DFT results

r2SCAN on HSE06 geometries predicts that titanium substituting for silicon complexed with antisite carbon on the silicon sublattice in 4H-SiC (P63mc, no. 186) (4H polytype, charge -1, spin 1/2, on the quasi-cubic site of Si and the quasi-cubic site of Si, about C1 symmetry, nucleus: Si with 4 C at 1.83 to 1.90 Å, 3.03 Å from the atom with the most spin) (remark: the isotropic part lacks core polarization) has an isotropic ²⁹Si hyperfine parameter A_iso of -42.1 MHz and an anisotropic part b of the silicon-29 hyperfine interaction (where A∥ = a + 2b) of -0.80 MHz. PBEsol on HSE06 geometries gives interstitial lithium complexed with a single vacancy in c-Si (charge +1, spin 1, about C3v symmetry, nucleus: Si with 4 Si at 2.35 to 2.36 Å, 3.69 Å from the atom with the most spin, mean of 6 alike) (remark: the isotropic part lacks core polarization) an isotropic ²⁹Si hyperfine parameter A_iso of -6.15 MHz and an anisotropic part b of the silicon-29 hyperfine interaction (where A∥ = a + 2b) of -1.96 MHz.